## reaction Hf(N(CH3)2)4* + H* → Hf(N(CH3)2)3* + HN(CH3)2* on Hf/N-terminated HfN(100)
harmonic transition-state theory on rev-vdW-DF2 results
remark: this method missed its lab check on barriers; the saddle is only one stage's, and another may be higher; a lower minimum lies just before the saddle; DFT didn't follow the whole path
base-10 logarithm of the per-site forward rate constant in s⁻¹ at 200 °C and unit coverages: -5.5
base-10 logarithm of the per-site forward rate constant in s⁻¹ at 300 °C and unit coverages: -2.5
base-10 logarithm of the per-site forward rate constant in s⁻¹ at 400 °C and unit coverages: -0.4

## reaction Al(CH3CH(CH2)CH3)(EtCp)* → Al(EtCp)* + CH3CH(CH2)CH3* on Al-terminated Ni2Al3(10-11)
harmonic transition-state theory on optB88-vdW//rev-vdW-DF2 results
remark: the same calculation in rev-vdW-DF2 missed its lab check on barriers; an adsorbate's ring lies on the surface, and has nearly left its metal
log10 of the rate constant of the forward reaction in s⁻¹ at 200 °C: 6.2
log10 of the rate constant of the forward reaction in s⁻¹ at 300 °C: 7.3
log10 of the rate constant of the forward reaction in s⁻¹ at 400 °C: 8.1

## elementary step MoO2Br2* → MoOBr2* + O* on Al-covered Mo(321) with 5.4 preadsorbed Al atoms per nm², cell cross-section 1.11 nm^2
harmonic transition-state theory on optB88-vdW//rev-vdW-DF2 results
remark: the same calculation in rev-vdW-DF2 missed its lab check on clean surfaces' barriers; it may split as it lands; may be too fast, as any rise to the separated fragments isn't counted
log10 of the rate constant of the forward reaction in s⁻¹ at 200 °C: 9.5
log10 of the rate constant of the forward reaction in s⁻¹ at 300 °C: 10.1
log10 of the rate constant of the forward reaction in s⁻¹ at 400 °C: 10.5

## reaction Al(dmap)(CH3)2* → Al(CH3)2* + dmap* on Al/Ni-terminated NiAl(110) precovered with 2.4 dmap per nm², 1.64 nm² cell, dmap: 1-dimethylamino-2-propoxide
harmonic transition-state theory on RPBE//rev-vdW-DF2 results
remark: the layer has a lower arrangement that the search missed; the layer rearranges into a higher form than its reference, and a lower one may exist; may be too fast, as any rise to the separated fragments isn't counted; the reactant is unbound in this method, so this means little
log10 of the rate constant of the forward reaction in s⁻¹ at 200 °C: -19.4
log10 of the rate constant of the forward reaction in s⁻¹ at 300 °C: -14.1
log10 of the rate constant of the forward reaction in s⁻¹ at 400 °C: -10.3

## Ta(CH3O)5* + H* → Ta(CH3O)4* + CH3OH* on the N-terminated ε-TaN(10-11) surface
harmonic transition-state theory on rev-vdW-DF2 results
remark: this method missed its lab check on barriers; the saddle is only one stage's, and another may be higher; DFT didn't follow the whole path
base-10 logarithm of the per-site forward rate constant in s⁻¹ at 200 °C and unit coverages: -9.9
base-10 logarithm of the per-site forward rate constant in s⁻¹ at 300 °C and unit coverages: -5.7
base-10 logarithm of the per-site forward rate constant in s⁻¹ at 400 °C and unit coverages: -2.8
log10(k_rev/s⁻¹) at 300 °C, per site at unit coverages: -1.4

## reaction Ti(N(CH3)2)2Cl2* → Ti(CH3NCH2)(N(CH3)2)Cl2* + H* on Al-terminated Al3Ti(110) precovered with 17.1 H per nm², cell cross-section 1.4 nm^2
harmonic transition-state theory on rev-vdW-DF2 results
remark: this method missed its lab check on clean surfaces' barriers; the layer rearranges into a higher form than its reference, and a lower one may exist; the barrier may be far too high, as the path may not begin at the reactant's lowest pose; the search may have missed a lower arrangement of the layer; the barrier may be too low, as DFT didn't follow the whole path; may be too fast, as any rise to the separated fragments isn't counted
log10 of the rate constant of the forward reaction in s⁻¹ at 200 °C: 0.5
log10 of the rate constant of the forward reaction in s⁻¹ at 300 °C: 2.6
log10 of the rate constant of the forward reaction in s⁻¹ at 400 °C: 4.1

## the reaction Al(CH3CH(CH2)CH3)(iPr-amd)* → Al(CH3CH(CH2)CH3)* + iPr-amd* on Al/Cu-terminated η2-CuAl(001) (axes b < c < a), iPr-amd: N,N'-diisopropylacetamidinate
harmonic transition-state theory on RPBE//rev-vdW-DF2 results
log10 of the rate constant of the forward reaction in s⁻¹ at 200 °C: 7.5
log10 of the rate constant of the forward reaction in s⁻¹ at 300 °C: 8.7
log10 of the rate constant of the forward reaction in s⁻¹ at 400 °C: 9.5
log10(k_rev/s⁻¹) at 300 °C, per site at unit coverages: 2.6

## CCHCHCHC(ads) → CCHCHCC(ads) + H(ads) on RuAl(110) with mixed Al/Ru termination
harmonic transition-state theory on r2SCAN+rVV10//rev-vdW-DF2 results
remark: the same calculation in rev-vdW-DF2 missed its lab check on barriers; the slab's lower magnetic state isn't used
log10 of the rate constant of the forward reaction in s⁻¹ at 200 °C: 2.3
log10 of the rate constant of the forward reaction in s⁻¹ at 300 °C: 4.2
log10 of the rate constant of the forward reaction in s⁻¹ at 400 °C: 5.6
log10(k_rev/s⁻¹) at 300 °C, per site at unit coverages: 4.7

## surface reaction RhCl(CO)2(ads) → Rh(CO)2(ads) + Cl(ads) on Al/Rh-terminated RhAl(110) initially covered with C2H5 at 4.0 per nm², cell cross-section 1.01 nm^2
harmonic transition-state theory on RPBE//rev-vdW-DF2 results
remark: may be too fast, as any rise to the separated fragments isn't counted
log10 of the rate constant of the forward reaction in s⁻¹ at 200 °C: 12.1
log10 of the rate constant of the forward reaction in s⁻¹ at 300 °C: 12.2
log10 of the rate constant of the forward reaction in s⁻¹ at 400 °C: 12.3
log10 of the reactive sticking probability at 300 °C, assuming no blocking by the layer: 0.0

## cyclo[CCHCHCH(O)CHCH]_ad + O_ad → cyclo[CCCHCH(O)CHCH]_ad + OH_ad on the (100) surface of Ir
harmonic transition-state theory on RPBE//rev-vdW-DF2 results
remark: the barrier may be too low, as DFT didn't follow the whole path
base-10 logarithm of the per-site forward rate constant in s⁻¹ at 200 °C and unit coverages: -0.7
base-10 logarithm of the per-site forward rate constant in s⁻¹ at 300 °C and unit coverages: 1.7
base-10 logarithm of the per-site forward rate constant in s⁻¹ at 400 °C and unit coverages: 3.3
log10(k_rev/s⁻¹) at 300 °C, per site at unit coverages: 0.1

## TaSi2(10-12) surface reaction TaBr5* → TaBr4* + Br* (Si-terminated slab, 11.8 at./nm² of preadsorbed Si), cell cross-section 1.53 nm^2
harmonic transition-state theory on optB88-vdW//rev-vdW-DF2 results
remark: the same calculation in rev-vdW-DF2 missed its lab check on clean surfaces' barriers; may be too fast, as any rise to the separated fragments isn't counted
log10 of the rate constant of the forward reaction in s⁻¹ at 200 °C: 12.9
log10 of the rate constant of the forward reaction in s⁻¹ at 300 °C: 12.9
log10 of the rate constant of the forward reaction in s⁻¹ at 400 °C: 12.9
common logarithm of the reaction probability per molecule striking the surface from the gas at 300 °C: 0.0

## cyclo[C(CHCH2)CH(O)CHCHCH]_ad + O_ad → cyclo[C(CHCH)CH(O)CHCHCH]_ad + OH_ad on the (100) surface of Rh
harmonic transition-state theory on rev-vdW-DF2 results
remark: this method missed its lab check on barriers
base-10 logarithm of the per-site forward rate constant in s⁻¹ at 200 °C and unit coverages: 0.1
base-10 logarithm of the per-site forward rate constant in s⁻¹ at 300 °C and unit coverages: 2.2
base-10 logarithm of the per-site forward rate constant in s⁻¹ at 400 °C and unit coverages: 3.7
log10(k_rev/s⁻¹) at 300 °C, per site at unit coverages: 2.4

## reaction of adsorbed Zn(C2H5)2F with adsorbed WOF3 to form adsorbed WO(C2H5)F3 and Zn(C2H5)F on W(110)
harmonic transition-state theory on rev-vdW-DF2 results
remark: this method missed its lab check on barriers; an adsorbate has partly split; the path's real top is probably higher; only an estimate, as no saddle converged
base-10 logarithm of the per-site forward rate constant in s⁻¹ at 200 °C and unit coverages: 3.1
base-10 logarithm of the per-site forward rate constant in s⁻¹ at 300 °C and unit coverages: 4.7
base-10 logarithm of the per-site forward rate constant in s⁻¹ at 400 °C and unit coverages: 5.9
log10(k_rev/s⁻¹) at 300 °C, per site at unit coverages: 6.2

## reaction CoCp(CO)2* → CoCp(CO)* + CO* on Si-terminated CoSi2(111) precovered with 2.0 (Cp) per nm², cell cross-section 1.49 nm^2
harmonic transition-state theory on optB88-vdW//rev-vdW-DF2 results
remark: the same calculation in rev-vdW-DF2 missed its lab check on clean surfaces' barriers; the layer rearranges into a higher form than its reference, and a lower one may exist; the search may have missed a lower arrangement of the layer; may be too fast, as any rise to the separated fragments isn't counted
log10 of the rate constant of the forward reaction in s⁻¹ at 200 °C: 7.0
log10 of the rate constant of the forward reaction in s⁻¹ at 300 °C: 8.1
log10 of the rate constant of the forward reaction in s⁻¹ at 400 °C: 8.8
log10 of the reactive sticking probability at 300 °C, assuming no blocking by the layer: 0.0

## decomposition of SiI* to I* and Si* on Si-terminated HfSi(210) (b < c < a)
harmonic transition-state theory on RPBE//rev-vdW-DF2 results
log10 of the rate constant of the forward reaction in s⁻¹ at 200 °C: 11.3
log10 of the rate constant of the forward reaction in s⁻¹ at 300 °C: 11.5
log10 of the rate constant of the forward reaction in s⁻¹ at 400 °C: 11.6
log10(k_rev/s⁻¹) at 300 °C, per site at unit coverages: 7.7

## reaction N2H4* + O* → NH2NH* + OH* on Ru(0001) precovered with 5.9 O per nm², cell cross-section 1.02 nm^2
harmonic transition-state theory on rev-vdW-DF2 results
remark: this method missed its lab check on clean surfaces' barriers
base-10 logarithm of the per-site forward rate constant in s⁻¹ at 200 °C and unit coverages: 9.8
base-10 logarithm of the per-site forward rate constant in s⁻¹ at 300 °C and unit coverages: 10.3

## surface reaction cyclo[CH(SiI)CHCHCHCH]* → (Cp)* + SiI* over the (131) surface of C54-type TiSi2, Si/Ti-terminated, axis setting a < b < c
harmonic transition-state theory on RPBE//rev-vdW-DF2 results
log10 of the rate constant of the forward reaction in s⁻¹ at 200 °C: 5.4
log10 of the rate constant of the forward reaction in s⁻¹ at 300 °C: 6.9
log10 of the rate constant of the forward reaction in s⁻¹ at 400 °C: 7.9
log10(k_rev/s⁻¹) at 300 °C, per site at unit coverages: -7.5

## dissociation of adsorbed CH3C(CH2)OH into adsorbed CH3C(CH2)O and H on Pt(111)
harmonic transition-state theory on r2SCAN+rVV10//rev-vdW-DF2 results
remark: the same calculation in rev-vdW-DF2 missed its lab check on barriers
log10 of the rate constant of the forward reaction in s⁻¹ at 200 °C: 7.4
log10 of the rate constant of the forward reaction in s⁻¹ at 300 °C: 8.3
log10 of the rate constant of the forward reaction in s⁻¹ at 400 °C: 8.9
log10(k_rev/s⁻¹) at 300 °C, per site at unit coverages: 6.5
common logarithm of the reaction probability per molecule striking the surface from the gas at 300 °C: 0.0

## SiF4(ads) → SiF3(ads) + F(ads) over Si-precovered (14.4 per nm²) Ru/Si-terminated RuSi(110) of the CsCl type, cell cross-section 0.97 nm^2
harmonic transition-state theory on optB88-vdW//rev-vdW-DF2 results
remark: the same calculation in rev-vdW-DF2 missed its lab check on clean surfaces' barriers
log10 of the rate constant of the forward reaction in s⁻¹ at 200 °C: 1.6
log10 of the rate constant of the forward reaction in s⁻¹ at 300 °C: 3.3
log10 of the rate constant of the forward reaction in s⁻¹ at 400 °C: 4.5
common logarithm of the reaction probability per molecule striking the surface from the gas at 300 °C: -9.1

## reaction Ti(CH3CH(CH2)CH3)CpCl2* → TiCpCl2* + CH3CH(CH2)CH3* on Al-terminated γ-TiAl(110)
harmonic transition-state theory on rev-vdW-DF2 results
remark: this method missed its lab check on barriers; a lower path, on which other bonds change too, may exist
log10 of the rate constant of the forward reaction in s⁻¹ at 200 °C: 5.0
log10 of the rate constant of the forward reaction in s⁻¹ at 300 °C: 6.5
log10 of the rate constant of the forward reaction in s⁻¹ at 400 °C: 7.6
log10(k_rev/s⁻¹) at 300 °C, per site at unit coverages: 0.4

## MoP(PF3)3(ad) → Mo(PF3)3(ad) + P(ad) on β-Mo2N(001) (Mo/N-terminated)
harmonic transition-state theory on RPBE//rev-vdW-DF2 results
remark: the program warned about an electronic state; no saddle was found on the path
log10 of the rate constant of the forward reaction in s⁻¹ at 200 °C: 7.6
log10 of the rate constant of the forward reaction in s⁻¹ at 300 °C: 8.4
log10 of the rate constant of the forward reaction in s⁻¹ at 400 °C: 9.0
log10(k_rev/s⁻¹) at 300 °C, per site at unit coverages: 9.1

## reaction Sc(Me-amd)3* → Sc(CH3NC(CH3)NCH2)(Me-amd)2* + H* on Al/Sc-terminated Al3Sc(111) precovered with 6.9 H per nm², 2.03 nm² cell, Me-amd: N,N'-dimethylacetamidinate
harmonic transition-state theory on r2SCAN+rVV10//rev-vdW-DF2 results
remark: the same calculation in rev-vdW-DF2 missed its lab check on clean surfaces' barriers; the layer rearranges into a higher form than its reference, and a lower one may exist; the search may have missed a lower arrangement of the layer; may be too fast, as any rise to the separated fragments isn't counted
log10 of the rate constant of the forward reaction in s⁻¹ at 200 °C: 1.5
log10 of the rate constant of the forward reaction in s⁻¹ at 300 °C: 3.6
log10 of the rate constant of the forward reaction in s⁻¹ at 400 °C: 5.0
log10 of the reactive sticking probability at 300 °C, assuming no blocking by the layer: -2.8

## reaction cyclo[C(CHCH2)CHCHCHCH]* → cyclo[C(CCH2)CHCHCHCH]* + H* on Ni-terminated δ-Ni2Si(100) (axes b < a < c) precovered with 15.3 Si per nm², cell cross-section 1.05 nm^2
harmonic transition-state theory on RPBE//rev-vdW-DF2 results
remark: the barrier may be too high, as the path starts above the reactants' lowest state
log10 of the rate constant of the forward reaction in s⁻¹ at 200 °C: -5.0
log10 of the rate constant of the forward reaction in s⁻¹ at 300 °C: -1.8
log10 of the rate constant of the forward reaction in s⁻¹ at 400 °C: 0.4

## SiCl3N(CH3)2_ad → N(CH3)2_ad + SiCl3_ad on ZrSi2(021) (Si-term., c < a < b)
harmonic transition-state theory on r2SCAN+rVV10//rev-vdW-DF2 results
remark: the same calculation in rev-vdW-DF2 missed its lab check on barriers; a lower path, on which other bonds change too, may exist; only an estimate, as no saddle converged
log10 of the rate constant of the forward reaction in s⁻¹ at 200 °C: -3.4
log10 of the rate constant of the forward reaction in s⁻¹ at 300 °C: -0.6
log10 of the rate constant of the forward reaction in s⁻¹ at 400 °C: 1.3
log10(k_rev/s⁻¹) at 300 °C, per site at unit coverages: -12.1
common logarithm of the reaction probability per molecule striking the surface from the gas at 300 °C: -12.5

## MoOCl4* dissociation into MoCl4* and O* on the Si-terminated (112) surface of tetragonal MoSi2 with 7.3 preadsorbed H atoms per nm², cell cross-section 1.24 nm^2
harmonic transition-state theory on RPBE//rev-vdW-DF2 results
remark: the layer rearranges into a higher form than its reference, and a lower one may exist; the barrier may be too high, as the path starts above the reactants' lowest state; the surface itself rearranges; may be too fast, as any rise to the separated fragments isn't counted
log10 of the rate constant of the forward reaction in s⁻¹ at 200 °C: -3.9
log10 of the rate constant of the forward reaction in s⁻¹ at 300 °C: -1.1
log10 of the rate constant of the forward reaction in s⁻¹ at 400 °C: 0.8

## N(CH3)2* dissociation to CH3NCH2* + H* over O-precovered (13.7 nm⁻²), Al-terminated θ-CuAl2(001), cell cross-section 1.46 nm^2
harmonic transition-state theory on r2SCAN+rVV10//rev-vdW-DF2 results
remark: the same calculation in rev-vdW-DF2 missed its lab check on clean surfaces' barriers; the surface itself rearranges; the layer rearranges into a lower form than its reference; the layer has a lower arrangement that the search missed; the barrier may be too high, as the path starts above the reactants' lowest state; counts from the reactant's rearranged layer; the top may be too high, as its layer is in a higher form than the reactant's; may include a further rebuilding of the surface
log10 of the rate constant of the forward reaction in s⁻¹ at 200 °C: -7.1
log10 of the rate constant of the forward reaction in s⁻¹ at 300 °C: -3.5
log10 of the rate constant of the forward reaction in s⁻¹ at 400 °C: -1.0

## dissociation of adsorbed Si3H8 into adsorbed SiH3SiH2 and SiH3 on the Si-terminated NbSi2(10-12) surface precovered with 13.7 silicon atoms per nm², cell cross-section 1.53 nm^2
harmonic transition-state theory on RPBE//rev-vdW-DF2 results
remark: the layer has a lower arrangement that the search missed; the reactant is unbound in this method, so this means little
log10 of the rate constant of the forward reaction in s⁻¹ at 200 °C: 0.6
log10 of the rate constant of the forward reaction in s⁻¹ at 300 °C: 2.5
log10 of the rate constant of the forward reaction in s⁻¹ at 400 °C: 3.9

## the reaction Ni(tmeda)Cl2* + SiH3* → Ni(tmeda)Cl* + SiH3Cl* on Ni/Si-terminated NiSi(010) (axes b < a < c), tmeda: tetramethylethylenediamine
harmonic transition-state theory on optB88-vdW//rev-vdW-DF2 results
remark: the same calculation in rev-vdW-DF2 missed its lab check on barriers; a pose with a barely broken bond is lower; the path may rise further; only an estimate, as no saddle converged
base-10 logarithm of the per-site forward rate constant in s⁻¹ at 200 °C and unit coverages: 9.0
base-10 logarithm of the per-site forward rate constant in s⁻¹ at 300 °C and unit coverages: 9.6
base-10 logarithm of the per-site forward rate constant in s⁻¹ at 400 °C and unit coverages: 10.0

## reaction CH4* → CH3* + H* on Si-terminated IrSi(011) (axes b < a < c) precovered with 8.9 CH3 per nm², cell cross-section 1.57 nm^2
harmonic transition-state theory on RPBE//rev-vdW-DF2 results
remark: the layer rearranges into a lower form than its reference; the layer has a lower arrangement that the search missed; counts from the reactant's rearranged layer; the top may be too high, as its layer is in a higher form than the reactant's
log10 of the rate constant of the forward reaction in s⁻¹ at 200 °C: -18.5
log10 of the rate constant of the forward reaction in s⁻¹ at 300 °C: -13.7
log10 of the rate constant of the forward reaction in s⁻¹ at 400 °C: -10.3

## the reaction SiH3Cl* → SiH3* + Cl* on Si-terminated tetragonal WSi2(112) precovered with 14.5 Si per nm², 1.24 nm² cell
harmonic transition-state theory on r2SCAN+rVV10//rev-vdW-DF2 results
remark: the same calculation in rev-vdW-DF2 missed its lab check on clean surfaces' barriers; the surface itself rearranges; the layer rearranges into a lower form than its reference; an adsorbed state may be short-lived; the search may have missed a lower arrangement of the layer
log10 of the rate constant of the forward reaction in s⁻¹ at 200 °C: 5.7
log10 of the rate constant of the forward reaction in s⁻¹ at 300 °C: 6.7
log10 of the rate constant of the forward reaction in s⁻¹ at 400 °C: 7.5

## reaction TiCp2* → Ti(Cp)* + (Cp)* on N/Ti-terminated TiN(100)
harmonic transition-state theory on r2SCAN+rVV10//rev-vdW-DF2 results
remark: the same calculation in rev-vdW-DF2 missed its lab check on barriers; the saddle has no imaginary mode on a rigid slab; DFT didn't follow the whole path
log10 of the rate constant of the forward reaction in s⁻¹ at 200 °C: 8.7
log10 of the rate constant of the forward reaction in s⁻¹ at 300 °C: 9.6
log10 of the rate constant of the forward reaction in s⁻¹ at 400 °C: 10.3
log10(k_rev/s⁻¹) at 300 °C, per site at unit coverages: 9.5

## SiCl4* → SiCl3* + Cl* elementary reaction on Si-terminated Mo3Si ((110) facet) with an Cl precoverage of 4.4 per nm², cell cross-section 1.35 nm^2
harmonic transition-state theory on r2SCAN+rVV10//rev-vdW-DF2 results
remark: the same calculation in rev-vdW-DF2 missed its lab check on clean surfaces' barriers; DFT didn't follow the whole path
log10 of the rate constant of the forward reaction in s⁻¹ at 200 °C: 8.7
log10 of the rate constant of the forward reaction in s⁻¹ at 300 °C: 9.2
log10 of the rate constant of the forward reaction in s⁻¹ at 400 °C: 9.6
log10(k_rev/s⁻¹) at 300 °C, per site at unit coverages: -1.3